First-principles data

* Si, Pt–Bi defect pair (Pt_Si–Bi_Si), charge 0, spin 1/2, about Cs symmetry, nucleus: Pt with 3 Si at 2.31 to 2.33 Å and 1 Bi at 2.65 Å, part of the defect and with the most spin: r²SCAN on HSE06 geometries (remark: transition-metal guests' couplings missed their lab check; the ground state is unsure; the orbital term is left out, and may be large; in a test radical the isotropic part was over 25% off the all-electron value) b(¹⁹⁵Pt) (A_∥ = a_iso + 2b) 117 MHz